DFT results

According to DFT (PBE), Zn$_{3}$CdS$_{2}$Se$_{2}$ [Pm] has a compression modulus of 58 GPa.